InP (F-43m), cleavage through a sheet of interstitial H in the (110) plane, 8.11 H per nm² or 2 per primitive cell of the plane, neutral cell, cut between atomic planes 2.09 Å apart, with In and P outermost on both sides by r²SCAN (remark: not checked against measurements; the guests' form in the crystal is probably only metastable) -> rigid ΔW_sep per H atom (doped minus pure crystal) -0.07 eV, theoretical cohesive strength for rigid-block separation 13.9 GPa, peak traction change Δσ_max/σ_max,0 relative to the pure crystal -3.7 %
gas-phase reaction e + Nb(OH)4 → OH⁺ + Nb(OH)3 + 2e by PBE0-D3(BJ)//ωB97X-D3(BJ) (remark: not checked against measurements; a ground state's spin is unsure) -> thermochemical threshold Eth(0 K) 17.53 eV
Al(CH3)2Cl* → Al(CH3)Cl* + CH3* on Al-terminated θ-CuAl2(001) with 21.9 preadsorbed Cu atoms per nm², 1.46 nm² cell by harmonic transition-state theory on optB88-vdW//rev-vdW-DF2 (remark: the same calculation in rev-vdW-DF2 missed its lab check on clean surfaces' barriers; the layer has a lower arrangement that the search missed; the barrier may be too high, as the path starts above the reactants' lowest state; the surface itself rearranges; counts from the reactant's rearranged layer; the top may be too high, as its layer is in a higher form than the reactant's; the layer is metastable; may be too fast, as any rise to the separated fragments isn't counted) -> log10 of the reaction probability per gas-surface collision at 300 °C 0.0
(1 0 11) symmetric tilt grain boundary with tilt axis [010] in C11b MoSi2 by RPBE (remark: not checked against measurements) -> GB energy 2.005 J/m2
gas-phase dissociative ionization e⁻ + AlMe(OH2) → Al(OH2)⁺ + CH3 + 2 e⁻ by ωB97M-V//ωB97X-D3(BJ) (remark: not checked against measurements) -> thermochemical threshold Eth(0 K) 7.91 eV
gaseous SiF3(dmae), name: (2-dimethylaminoethoxy)trifluorosilane by ωB97M-V without VV10//ωB97X-D3(BJ) (remark: not checked against measurements) -> mean static electronic polarizability ⟨α⟩ 12.1 Å3
ordered Hf0.5Zr0.5O2 (Pc), Mn replacing Hf (Mn_Hf), net spin 3 μB at charge 0 and 4 μB at charge -1 by r²SCAN (remark: this method missed its lab check) -> acceptor ionization energy (0/-) 1.62 eV, transition level ε(0/-) measured down from the CBM 2.85 eV
acid hydrolysis of the Si–C bond in Si(OH)3-C(SiH3)3 (a cluster model of SiC or SiCO) by H3O⁺ in aqueous solution, 3 further explicit waters, etchant at 1 mol/L, an alternative to the lowest path found, direct path with no adduct by ωB97M-V/C-PCM//B3LYP-D4 (remark: this method missed its lab check; probably too high, as the hydronium must stay beside the bond) -> activation free energy at 25 °C (largest rise from the reactants or any earlier minimum) 207.0 kJ/mol
amorphous oxide of In and Zn in the atomic ratio 1:5, O atom (bonded to 4 Zn; 3.00 Å from the defect) at an O vacancy holding one H (charge +1; as H on metal; the missing O was bonded to 1 In and 4 Zn; nearest metals Zn at 1.8 Å, Zn at 2.2 Å, In at 2.2 Å, Zn at 2.6 Å and Zn at 2.7 Å) by r²SCAN (remark: not checked against measurements; a learned potential made the glass; without the cell's charged background, about 0.2 eV higher per unit of positive charge; with the core hole its sign may differ) -> ΔEB(O 1s, initial state) with respect to the pristine-film O average -0.02 eV, defect-induced initial-state shift in the O 1s binding energy of the same atom -0.12 eV
dissociation of NbOCl2 into NbCl2 and O in the gas phase by B2GP-PLYP-D3(BJ)//ωB97X-D3(BJ) (remark: not checked against measurements) -> BDE at 0 K 7.52 eV
SiBr4 on H-terminated Si0.5Ge0.5(100)-(2×1), with one H per dimer atom, coverage 0.82 per nm², intact by r²SCAN+rVV10 (remark: one random arrangement of the alloy) -> surface deformation energy 0.01 eV, distortion energy of the adsorbate, E_dist,ads 0.00 eV, adsorbate-slab interaction energy, excluding deformation energies -0.39 eV, E_ads,nl (nonlocal dispersion part of the adsorption energy) -0.33 eV, change in zero-point energy upon adsorption 0.01 eV, highest adsorbate harmonic frequency 485 cm^-1
the gas-phase reaction GeCl4 + H2S → GeCl3(SH) + HCl by transition-state theory on r²SCAN-D4//PBE0-D3(BJ) (remark: not checked against measurements; the barrier from the reactants' complex may be much higher) -> log10 of the pseudo-first-order rate constant in s⁻¹ at 100 Pa of co-reactant and 200 °C -8.9, log10 of the pseudo-first-order rate constant in s⁻¹ at 100 Pa of co-reactant and 300 °C -6.8, log10 of the pseudo-first-order rate constant in s⁻¹ at 100 Pa of co-reactant and 400 °C -5.3
CdI2-type hafnium(IV) sulfide, Ge replacing Hf (Ge_Hf), with the pure elements as reservoirs by rev-vdW-DF2 with HSE06 band edges (remark: not checked against measurements) -> formation energy with the Fermi level at midgap 4.76 eV, favoured charge state with the Fermi energy at the middle of the band gap 0.00 e
gas-phase dissociation WF5(OSiMe3) → WF5 + OSiMe3 by PBE0-D3(BJ)//ωB97X-D3(BJ) (remark: not checked against measurements) -> BDE at 0 K 4.63 eV
V_O near the a-Al2O3/a-InGaZnO4 interface, 1.4 Å into the amorphous Al2O3 from interface 2, at a site bonded to 3 Al by HSE06 (remark: one site in one model) -> total spin magnetic moment (q = +1) 1 Bohr magnetons, nearest Al–Al spacing across the vacancy for q = +1 2.72 Å, largest local magnetic moment by Hirshfeld analysis, on Al, charge state +1 0.29 Bohr magnetons
polar orthorhombic (Pca21) ZrO2 with Ca on 6.25% of the cation sites and W on 6.25% of the cation sites, stress-free, one quasi-random Zr28Ca2W2O64 cell, single domain, axis 1 the long one and 3 along the polarization as counted from fluorite by PBEsol (remark: not checked against measurements) -> piezoelectric coefficient d33 -2.8 pm/V, piezoelectric coefficient d31 -3.9 pm/V, piezoelectric coefficient d32 -2.7 pm/V, piezoelectric coefficient d15 -3.5 pm/V, piezoelectric coefficient d24 10.4 pm/V, effective piezoelectric coefficient d33,f of a clamped film along c -4.85 pm/V
atomic I adsorbed on Ni/Si-terminated NiSi(010) (axes b < a < c) by detailed balance with unit sticking on RPBE//rev-vdW-DF2 (remark: the same calculation in rev-vdW-DF2 missed its lab check on binding energies) -> base-10 logarithm of the desorption rate constant in s⁻¹ at 200 °C -8.2, base-10 logarithm of the desorption rate constant in s⁻¹ at 300 °C -4.3, base-10 logarithm of the desorption rate constant in s⁻¹ at 400 °C -1.7
aqueous half-reaction [Cu(CH4N2O)(H2O)5]²⁺ + e⁻ ⇌ [Cu(CH4N2O)(H2O)2]⁺ + 3 H2O, ligand, in any protonation state: urea by r²SCAN-D4/SMD//B3LYP-D4 with 12 explicit outer waters (remark: the method's mean absolute error on like measurements is 0.30 V) -> E°_red (vs. SHE) 0.12 V
isolated neutral Be–Mg atom pair, lowest electronic state found, classical scattering by the repulsive part of the potential, Mg striking Be at rest, by laboratory energy by scalar-relativistic r²SCAN (remark: not checked against measurements) -> elastic stopping cross section at 370 eV 213 eV Å², elastic stopping cross section at 1109 eV 307 eV Å², elastic stopping cross section at 3697 eV 357 eV Å², elastic stopping cross section at 11091 eV 334 eV Å²
isolated neutral Kr–Zr atom pair, lowest electronic state found, relative to the separate atoms by scalar-relativistic ωB97M-V (remark: not checked against measurements) -> energy relative to the separated atoms at R = 0.7 Å 709.1 eV, energy relative to the separated atoms at R = 0.8 Å 447.8 eV, energy relative to the separated atoms at R = 0.9 Å 294.3 eV, energy relative to the separated atoms at R = 1 Å 196.8 eV, energy relative to the separated atoms at R = 1.1 Å 133.8 eV, energy relative to the separated atoms at R = 1.2 Å 92.15 eV
gas-phase dissociative ionization e⁻ + TaCl5(thf) → TaCl5⁺ + THF + 2 e⁻, thf: tetrahydrofuran by ωB97M-V//ωB97X-D3(BJ) (remark: not checked against measurements) -> thermochemical threshold Eth(0 K) 11.45 eV
HfO2 + 3.12 at.% Al + 3.12 at.% Nb (cation basis), orthorhombic Pbca, antipolar, stress-free, one quasi-random Hf30AlNbO64 cell by r²SCAN+rVV10 (remark: not checked against measurements) -> E − E_Pca2_1 -14.6 meV per formula unit
AlCl3 on unpassivated, bare Ni(100), coverage 1.04 per nm², intact by r²SCAN+rVV10 (remark: at best metastable, as a reacted form is lower in r2SCAN+rVV10) -> surface deformation energy 0.22 eV, distortion energy of the adsorbate, E_dist,ads 1.81 eV, adsorbate-slab interaction energy, excluding deformation energies -4.71 eV, E_ads,nl (nonlocal dispersion part of the adsorption energy) -0.50 eV, change in zero-point energy upon adsorption 0.00 eV, highest adsorbate harmonic frequency 548 cm^-1
cristobalite-like germanium(IV) selenide (I-42d), Fe replacing Ge (Fe_Ge) by HSE06 (remark: less sure for a partly filled d or f shell; the host's gap may be too narrow; this method missed its lab check) -> acceptor ionization energy (0/-) 0.45 eV, transition level ε(0/-) measured down from the CBM 2.03 eV, transition level ε(-/2-) measured from the VBM 1.75 eV, transition level ε(-/2-) measured down from the CBM 0.73 eV
the reaction Al(C2H5)2Cl* → Al(C2H5)2* + Cl* on Al/Rh-terminated RhAl(110) by rev-vdW-DF2 -> TS Al···Cl distance (bond cleavage) 2.63 Å, magnitude of the imaginary vibrational wavenumber at the saddle point, slab kept rigid 46 cm^-1, net QTAIM charge on the adsorbate in the transition state -0.03 e, ZPE(TS) − ZPE(reactant state) -0.04 eV
lanthanum-doped wurtzite Al0.75Sc0.25N (8.33% of cation sites), (0001) film at -3% biaxial strain, one quasi-random Al32Sc12La4N48 cell by r²SCAN+rVV10 -> mean Born effective charge of N, ⊥ c -2.85 e, mean Born dynamical charge of N along [0001] or [001] (c axis) -2.96 e
amorphous SiOₓ with x = 1.75 (modelled as Si40O70), reaction Si-Si + HF → Si-F + H-Si of one molecule with one Si-Si bond, at one 2.32 Å bond picked as typical, with the attacked Si bonded to 3 O and 1 Si, and the leaving Si to 2 O and 2 Si at angles of 106°, 106° and 117° to the bond, with the molecule beside it, before it reacts by r²SCAN+rVV10 (remark: the glass is a bond-switching model) -> net charge on the attacked Si by Bader partitioning 2.38 e, Bader charge on the leaving Si atom 1.87 e, Bader charge on the F atom of the molecule -0.81 e, q_Bader(transferred H) 0.76 e
methylated amorphous SiO2 as a model for SiOCH, with 2.8 Si–CH3 nm⁻² and 1.4 OH nm⁻², bis(ethylcyclopentadienyl)ruthenium adsorbed on a full inhibitor layer of (dimethylamino)dimethyl(octyl)silane (bound by SiMe2(nOct)(NMe2) + H* → SiC10H23* + C2H7N; 0.7 per nm²), 1.45 nm² cell by r²SCAN+rVV10 (remark: not checked against measurements; one patch of a glass that a learned potential made; the slab may have a lower form) -> energy change on adsorption of the intact molecule (negative if bound) -0.69 eV
α-PbO2-structured TiO2 with 1 Y_Ti and 1 Ta_Ti substitutions in 8 formula units, lowest arrangement found, stress-free by r²SCAN+rVV10 (remark: this method missed its lab check; the α-PbO2-type cell is partly reconstructed; these methods wrongly put other TiO2 phases below rutile; the α-PbO2-type cell's phonons weren't tested) -> ΔE_tot w.r.t. the rutile-type phase -94.0 meV per formula unit
step BF* + H* → HF* + B* on the (0001) facet of Ru by RPBE//rev-vdW-DF2 (remark: not checked against measurements) -> reaction energy with each species adsorbed separately 2.08 eV
InGaZnO4 (amorphous, quench rate = 270 K/ps), Zn atom (bonded to 4 O; 3.23 Å from the defect) at an O vacancy (charge +2; the missing O was bonded to 1 In, 1 Ga and 2 Zn; nearest metals In at 2.4 Å, Zn at 2.4 Å, Ga at 2.6 Å, Zn at 3.0 Å and Zn at 3.2 Å) by HSE06 on r²SCAN geometries (remark: such values missed their lab check; a learned potential made the glass) -> C_Q (e²qQ/h) of ⁶⁷Zn -21.1 MHz
amorphous HfF4, reaction Hf(py)2* + 4 F* → Hf vacancy + HfF4(py)2(g) (py = pyridine) at a top Hf atom (originally bonded to 6 F), 1.39 nm² cell by rev-vdW-DF2//r²SCAN+rVV10 (remark: not checked against measurements; a state may be metastable; one site of one small amorphous model) -> energy change on desorption of the etch product 2.68 eV